{"formula": "diffusion of the As interstitial or interstitialcy along the Σ5 (001) twist grain boundary in diamond-cubic Si", "case": "charge state 0", "xc": "PBEsol", "remark": "not checked against measurements", "E_seg vs. the same defect in bulk Si (negative = bound) [eV]": -1.75}